Calculated properties

ZrO2 in space group Pca2₁ (No. 29), epitaxial constraint: polar phase (011), biaxial strain -3%, orientation chosen by lowest energy for this phase by GGA-PBEsol (remark: not checked against measurements) -> shortest pseudocubic lattice parameter 5.063 Å, pseudocubic lattice parameter bpc, with apc ≤ bpc ≤ cpc 5.067 Å, maximum pseudocubic lattice parameter 5.099 Å
NH adlayer/Al-terminated D0₂₃-ZrAl3(110), supercell area of 1.47 nm² by rev-vdW-DF2 -> φ (coverage 0.7 nm⁻²) 4.11 eV, q_Bader per adsorbate (average, 0.7 nm⁻²) -1.55 e, φ (coverage 2.0 nm⁻²) 3.83 eV, q_Bader per adsorbate (average, 2.0 nm⁻²) -1.55 e, φ (coverage 4.1 nm⁻²) 3.56 eV, φ (coverage 6.1 nm⁻²) 3.35 eV